DFT results

CaPd4In3 in Im-3m (wavelength: 633, thickness: 10) was studied in PBE, where its CIE 1976 a,b chroma equals 8, its flat-surface solar absorptance equals 33 %, its daylight transmittance at a film thickness of 10 nm equals 40 %, its width of the spectral range with hyperbolic behavior equals 0.00 eV and its difference in %R between polarizations (λ = 633 nm) equals 0 points.

Within PBEsol, BaPdSb3 in Pm-3m (wavelength: 532, thickness: 10) is found to have a CIE 1976 a,b chroma of 17, a flat-surface solar absorptance of 33 %, a daylight transmittance at a film thickness of 10 nm of 41 %, a width of the spectral range with hyperbolic behavior of 0.00 eV and a difference in %R between polarizations (λ = 532 nm) of 0 points.

PdCaSb in #62 (wavelength: 633, thickness: 10) was studied in PBE, where its CIE 1976 a,b chroma equals 4, its flat-surface solar absorptance equals 54 %, its daylight transmittance at a film thickness of 10 nm equals 35 %, its width of the spectral range with hyperbolic behavior equals 0.00 eV and its difference in %R between polarizations (λ = 633 nm) equals 18 points.

ThAlH in Cmcm (wavelength: 633, thickness: 10) was studied in r2SCAN+rVV10, where its CIE 1976 a,b chroma equals 4, its flat-surface solar absorptance equals 40 %, its daylight transmittance at a film thickness of 10 nm equals 19 %, its width of the spectral range with hyperbolic behavior equals 0.00 eV and its difference in %R between polarizations (λ = 633 nm) equals 5 points.

Within PBEsol, In2PdY in #63 (wavelength: 633, thickness: 10) is found to have a CIE 1976 a,b chroma of 2, a flat-surface solar absorptance of 43 %, a daylight transmittance at a film thickness of 10 nm of 25 %, a width of the spectral range with hyperbolic behavior of 0.00 eV, a difference in %R between polarizations (λ = 633 nm) of 11 points and a volume-normalized absorption cross-section of a small spherical particle in water, averaged over λ = 400–700 nm of 17.1 μm² per μm³.

Within PBEsol, ScRu3C in Pm-3m (wavelength: 450, thickness: 10) is found to have a CIE 1976 a,b chroma of 8, a flat-surface solar absorptance of 47 %, a daylight transmittance at a film thickness of 10 nm of 18 %, a width of the spectral range with hyperbolic behavior of 0.00 eV and a difference in %R between polarizations (λ = 450 nm) of 0 points.

Within r²SCAN, TlTi2C in #194 (wavelength: 633, thickness: 10) is found to have a CIE 1976 a,b chroma of 7, a flat-surface solar absorptance of 46 %, a daylight transmittance at a film thickness of 10 nm of 22 %, a width of the spectral range with hyperbolic behavior of 0.00 eV and a difference in %R between polarizations (λ = 633 nm) of 0 points.

Within PBEsol, Sc4GeSi3 in #25 (wavelength: 633, thickness: 10) is found to have a CIE 1976 a,b chroma of 3, a flat-surface solar absorptance of 50 %, a daylight transmittance at a film thickness of 10 nm of 27 %, a width of the spectral range with hyperbolic behavior of 0.34 eV, a difference in %R between polarizations (λ = 633 nm) of 5 points and a volume-normalized absorption cross-section of a small spherical particle in water, averaged over λ = 400–700 nm of 12.3 μm² per μm³.

Ga2Pt2Y in #139 (wavelength: 633, thickness: 10) was studied in PBE, where its CIE 1976 a,b chroma equals 20, its flat-surface solar absorptance equals 34 %, its light transmittance τv for a 10-nm-thick layer equals 49 % and its width of the spectral range with hyperbolic behavior equals 0.00 eV.

PtPdLi2 in #187 (wavelength: 633, thickness: 10) was studied in PBE, where its CIE 1976 a,b chroma equals 4, its flat-surface solar absorptance equals 37 %, its daylight transmittance at a film thickness of 10 nm equals 48 %, its width of the spectral range with hyperbolic behavior equals 1.19 eV and its difference in %R between polarizations (λ = 633 nm) equals 41 points.

Within r²SCAN, BaGeSiH in P4/nmm (wavelength: 633, thickness: 10) is found to have a CIE 1976 a,b chroma of 6, a flat-surface solar absorptance of 52 %, a daylight transmittance at a film thickness of 10 nm of 50 %, a width of the spectral range with hyperbolic behavior of 0.40 eV and a difference in %R between polarizations (λ = 633 nm) of 15 points.

NbZrYN3 in #156 (wavelength: 633, thickness: 10) was studied in PBEsol, where its CIE 1976 a,b chroma equals 22, its flat-surface solar absorptance equals 32 %, its light transmittance τv for a 10-nm-thick layer equals 46 % and its width of the spectral range with hyperbolic behavior equals 0.18 eV.

B2 CaCd in Pm-3m (wavelength: 250, thickness: 10) was studied in PBE, where its CIE 1976 a,b chroma equals 5, its flat-surface solar absorptance equals 32 %, its light transmittance τv for a 10-nm-thick layer equals 37 % and its width of the spectral range with hyperbolic behavior equals 0.00 eV.

Within PBEsol, In4HgPd5 in #166 (wavelength: 800, thickness: 10) is found to have a CIE 1976 a,b chroma of 8, a flat-surface solar absorptance of 31 %, a light transmittance τv for a 10-nm-thick layer of 49 % and a width of the spectral range with hyperbolic behavior of 0.00 eV.

Within r²SCAN, CuHfSiP in #129 (wavelength: 633, thickness: 10) is found to have a CIE 1976 a,b chroma of 4, a flat-surface solar absorptance of 49 %, a daylight transmittance at a film thickness of 10 nm of 24 %, a width of the spectral range with hyperbolic behavior of 0.00 eV and a difference in %R between polarizations (λ = 633 nm) of 5 points.

Within r2SCAN+D4, HfAsTe in Immm (wavelength: 633, thickness: 10) is found to have a CIE 1976 a,b chroma of 4, a flat-surface solar absorptance of 52 %, a light transmittance τv for a 10-nm-thick layer of 35 % and a width of the spectral range with hyperbolic behavior of 0.00 eV.

Within r²SCAN, CuZrSiP in #129 (wavelength: 633, thickness: 10) is found to have a CIE 1976 a,b chroma of 4, a flat-surface solar absorptance of 49 %, a daylight transmittance at a film thickness of 10 nm of 24 %, a width of the spectral range with hyperbolic behavior of 0.00 eV and a difference in %R between polarizations (λ = 633 nm) of 3 points.

Within r²SCAN, AgCuBa in #187 (wavelength: 633, thickness: 10) is found to have a CIE 1976 a,b chroma of 8, a flat-surface solar absorptance of 44 %, a daylight transmittance at a film thickness of 10 nm of 41 %, a width of the spectral range with hyperbolic behavior of 0.00 eV and a difference in %R between polarizations (λ = 633 nm) of 26 points.

AlPd2Mg in #225 (wavelength: 633, thickness: 10) was studied in PBEsol, where its CIE 1976 a,b chroma equals 30, its flat-surface solar absorptance equals 26 %, its light transmittance τv for a 10-nm-thick layer equals 59 % and its width of the spectral range with hyperbolic behavior equals 0.00 eV.

Zn5Li4Si3 in #187 (wavelength: 633, thickness: 10) was studied in PBEsol, where its CIE 1976 a,b chroma equals 7, its flat-surface solar absorptance equals 31 %, its daylight transmittance at a film thickness of 10 nm equals 21 %, its width of the spectral range with hyperbolic behavior equals 0.00 eV and its difference in %R between polarizations (λ = 633 nm) equals 30 points.

Within r²SCAN, Cd2RhBaF in #139 (wavelength: 633, thickness: 10) is found to have a CIE 1976 a,b chroma of 11, a flat-surface solar absorptance of 50 %, a daylight transmittance at a film thickness of 10 nm of 42 %, a width of the spectral range with hyperbolic behavior of 0.49 eV and a difference in %R between polarizations (λ = 633 nm) of 29 points.

Within PBEsol, CsCl-type AlRu (wavelength: 800, thickness: 10) is found to have a CIE 1976 a,b chroma of 20, a flat-surface solar absorptance of 32 %, a light transmittance τv for a 10-nm-thick layer of 58 % and a width of the spectral range with hyperbolic behavior of 0.00 eV.

Rh4GeP in #123 (wavelength: 960, thickness: 10) was studied in r²SCAN, where its CIE 1976 a,b chroma equals 6, its flat-surface solar absorptance equals 36 %, its daylight transmittance at a film thickness of 10 nm equals 30 %, its width of the spectral range with hyperbolic behavior equals 0.00 eV and its difference in %R between polarizations (λ = 960 nm) equals 2 points.

Within r2SCAN+rVV10, SnCuIrMg in #216 (wavelength: 740, thickness: 10) is found to have a CIE 1976 a,b chroma of 13, a flat-surface solar absorptance of 36 %, a daylight transmittance at a film thickness of 10 nm of 40 %, a width of the spectral range with hyperbolic behavior of 0.00 eV and a difference in %R between polarizations (λ = 740 nm) of 0 points.

Within r²SCAN, IrYP in #109 (wavelength: 1240, thickness: 10) is found to have a CIE 1976 a,b chroma of 4, a flat-surface solar absorptance of 48 %, a daylight transmittance at a film thickness of 10 nm of 29 %, a width of the spectral range with hyperbolic behavior of 0.00 eV and a difference in %R between polarizations (λ = 1240 nm) of 0 points.

RhTaP2 in #194 (wavelength: 633, thickness: 10) was studied in r²SCAN, where its CIE 1976 a,b chroma equals 11, its flat-surface solar absorptance equals 45 %, its daylight transmittance at a film thickness of 10 nm equals 32 %, its width of the spectral range with hyperbolic behavior equals 0.00 eV and its difference in %R between polarizations (λ = 633 nm) equals 7 points.

Within PBEsol, PdGe in #221 (wavelength: 800, thickness: 10) is found to have a CIE 1976 a,b chroma of 33, a flat-surface solar absorptance of 25 %, a daylight transmittance at a film thickness of 10 nm of 45 %, a width of the spectral range with hyperbolic behavior of 0.00 eV and a difference in %R between polarizations (λ = 800 nm) of 0 points.

Mg4SrBa in #186 (wavelength: 633, thickness: 10) was studied in PBE, where its CIE 1976 a,b chroma equals 1, its flat-surface solar absorptance equals 28 %, its daylight transmittance at a film thickness of 10 nm equals 38 %, its width of the spectral range with hyperbolic behavior equals 0.00 eV and its difference in %R between polarizations (λ = 633 nm) equals 5 points.

GaPtGe in #129 (wavelength: 1240, thickness: 10) was studied in r²SCAN, where its CIE 1976 a,b chroma equals 11, its flat-surface solar absorptance equals 31 %, its daylight transmittance at a film thickness of 10 nm equals 30 %, its width of the spectral range with hyperbolic behavior equals 0.00 eV and its difference in %R between polarizations (λ = 1240 nm) equals 6 points.

Within r2SCAN+rVV10, Cu2Ca2Br in #194 (wavelength: 633, thickness: 10) is found to have a CIE 1976 a,b chroma of 18, a flat-surface solar absorptance of 48 %, a light transmittance τv for a 10-nm-thick layer of 52 % and a width of the spectral range with hyperbolic behavior of 0.73 eV.

GaIrCa in #62 (wavelength: 633, thickness: 10) was studied in PBE, where its CIE 1976 a,b chroma equals 5, its flat-surface solar absorptance equals 40 %, its light transmittance τv for a 10-nm-thick layer equals 21 % and its width of the spectral range with hyperbolic behavior equals 0.00 eV.

AuGa5 in I4/mcm (wavelength: 633, thickness: 10) was studied in PBEsol, where its CIE 1976 a,b chroma equals 1, its flat-surface solar absorptance equals 20 %, its daylight transmittance at a film thickness of 10 nm equals 10 %, its width of the spectral range with hyperbolic behavior equals 0.00 eV, its difference in %R between polarizations (λ = 633 nm) equals 12 points and its volume-normalized absorption cross-section of a small spherical particle in water, averaged over λ = 400–700 nm equals 6.0 μm² per μm³.